Computed values

formula; system; functional; remark; result
phosphosilicate glass with one P to eight Si (modelled as Si32P4O74); reaction Si-O + CH3OH → Si-OCH3 + H-O of one molecule with one Si-O bond, at one 1.61 Å bond picked as typical, with the attacked Si bonded to 4 O, and the leaving O to 2 Si at an angle of 132° to the bond; rev-vdW-DF2 on r²SCAN+rVV10 geometries; "barely checked against measurements; the glass is a bond-switching model; probably about 0.2 eV too low, to judge by coupled cluster on molecules"; "saddle-point energy (isolated molecule + pristine glass taken as zero) 1.77 eV; transition-state energy above the molecule's lowest state beside the bond 2.29 eV"
glassy InGaZnO₄; reaction Ga-O + H2O → Ga-OH + H-O of one molecule with one Ga-O bond, avg. over 3 typical bond sites; rev-vdW-DF2 on r²SCAN+rVV10 geometries; "barely checked against measurements; a learned potential made the glass; probably about 0.2 eV too low, to judge by coupled cluster on molecules; the search is unsure in glasses with a metal; many such bonds gave no path; at some sites the attacked bond doesn't fully break; at some sites it includes a lasting rearrangement of the glass; at some sites a higher saddle may lie on the way"; saddle-point energy (isolated molecule + pristine glass taken as zero) 1.54 eV